Computed values

According to PBEsol, SnNb₂Hf(211) in P4₂/mmc has a surface energy per unit area of 1.9 J/m^2. At the r²SCAN+rVV10 level, CdMg₂Ag₂Te₄(101̄3) in P3̄m1 shows a surface energy per unit area of 0.5 J/m^2. At the r²SCAN+rVV10 level, Be₄ZnTe₅(130) in I4̄ shows a surface energy per unit area of 0.7 J/m^2. According to r2SCAN, ZrHfN(021) in Cmmm has a surface energy per unit area of 2.1 J/m^2.